Calculated properties

We ran PBEsol on a freestanding sheet of SnSiSSe3 (lattice parameters set to SnGeSSe3 values) and found that its mean distance to the nearest neighbour is 2.459 Å, its height between the outermost atoms is 2.983 Å and its mean distance from the Si site to its 6 nearest neighbours is 2.482 Å.
We ran PBEsol on ZrTi3O8 (space group Pm) (uniaxial [100] strain of +2%, laterally clamped) and found that its mean distance to the nearest neighbour is 1.865 Å, its shortest distance from Zr to its first shell of neighbours is 1.945 Å and its longest distance from Zr to its first shell of neighbours is 2.157 Å.
When Pt3Bi2Se2 (space group I213) (uniaxial [110] strain of +2%, laterally clamped) is calculated with PBE, the mean distance to the nearest neighbour is 2.576 Å, the shortest distance from Pt to its first shell of neighbours is 2.464 Å and the longest distance from Pt to its first shell of neighbours is 2.471 Å.
We ran PBEsol on LiCuZr4Sb6 (space group I-42m) (-3% uniaxial strain along [110], other dimensions held) and found that its mean distance to the nearest neighbour is 2.829 Å, its shortest distance from Li to its first shell of neighbours is 2.725 Å and its longest distance from Li to its first shell of neighbours is 3.033 Å.
When Ti3SnO8 (space group C2/m) (+2.4% (001) biaxial strain, out-of-plane dimension fixed) is calculated with LDA, the mean distance to the nearest neighbour is 1.973 Å, the shortest distance from Sn to its first shell of neighbours is 2.061 Å and the longest distance from Sn to its first shell of neighbours is 2.080 Å.
We ran PBE on EuBaHfTiO6 (space group F-43m) (on the lattice of EuSrHfTiO6) and found that its mean distance to the nearest neighbour is 2.156 Å and its mean distance from the Ba site to its 12 nearest neighbours is 2.852 Å.
When Cu2ZnSnSe4 (space group I-42m) (uniaxial [001] strain of -3%, laterally clamped) is calculated with PBEsol, the mean distance to the nearest neighbour is 2.397 Å, the shortest distance from Se to its first shell of neighbours is 2.363 Å and the longest distance from Se to its first shell of neighbours is 2.570 Å.
When a freestanding sheet of CoCl2 (in-plane strain: +3.6%, biaxial) is calculated with PBE, the mean distance to the nearest neighbour is 2.474 Å, the height between the outermost atoms is 2.539 Å, the shortest distance from Co to its first shell of neighbours is 2.474 Å and the longest distance from Co to its first shell of neighbours is 2.474 Å.